According to DD-RSH-CAM, C incorporated on the Sb sublattice in antimonselite (antimony selenide) (4c Wyckoff site, 5 Se neighbors, mean distance 2.84 Å) (remark: a charge may not be stable; this method missed its lab check) has a lowest thermodynamically stable charge state of -1 e.